Formula	Symmetry	Method	Remark	Energy of mixing from Cs2As3 and Cs2P3 in the Fmmm structure [meV/atom]
Cs2AsP2	C2/m	PBE0	doubtful: it includes the strain energy of another functional's geometry	20.10